Y₂AgCu₄Ga₃ (C222, orthorhombic), tin-for-gallium substitution (Sn_{Ga}) (4-fold site), 1 of 9 replaced | LDA (remark: doubtful: it includes the strain energy of another functional's geometry) | substitutional energy 0.01 eV
In₄AlGa₃S₆Se₂, free-standing 2D crystal | PBEsol+D3 | me* 0.23 m_0
(0001) Hf₆In₂N surface (P3̄m1, trigonal), 20.4 Å thick | PET-OMAD-S (machine-learned potential) | surface energy γ 1.73 J/m²
ZrNbTi₆Si₈ (P2/m, monoclinic), neutral vacant titanium site (Va_{Ti}) (site 1 of 4), 32-atom supercell, referenced to the pure elements | BEEF-vdW (remark: doubtful: it includes the strain energy of another functional's geometry) | formation enthalpy 1.94 eV
Hf2Nb2VC5 (R-3m), neutral Hf vacancy, 40-atom cell, from the pure elements | r²SCAN | formation enthalpy 7.77 eV
Au3Te6Br2Cl (P1) | rVV10 | average Br nearest-neighbor distance 3.016 Å
(1 0 0) SrInP surface (P4/nmm, tetragonal), 8.6 Å thick | GGA-PBEsol | DOS within ~0.2 eV of EF 0.358 states/eV per atom
Y2Au2Zn2Hg (C2/m) | HSE | theoretical Eg 0.00 eV